Calculated properties

TlCdFBr2 (P21/m, No. 11) by HSE06+BSE -> 589 nm refractive index with excitonic contributions included 2.263
AlB2N3 (Imm2, No. 44), 10 GPa by HSE06+BSE -> 589 nm refractive index with excitonic contributions included 2.172
NaHSe (P21/m, No. 11) by HSE06+BSE -> 589 nm refractive index with excitonic contributions included 2.268
Bi2Te2O7 (C2/m, No. 12) by HSE06+BSE -> 589 nm refractive index with excitonic contributions included 2.336
NbSbP2O10 (P4mm, No. 99) by HSE06+BSE -> 589 nm refractive index with excitonic contributions included 1.952
KHI2 (I4/mcm) by HSE06+BSE -> 589 nm refractive index with excitonic contributions included 2.175
AlBN2 (P3m1, No. 156), biaxial ε_∥ = +0.5%, (0001) plane by HSE06+BSE -> 589 nm refractive index with excitonic contributions included 2.272
HfSn3O8 (C2/m, No. 12) by HSE06+BSE -> 589 nm refractive index with excitonic contributions included 2.033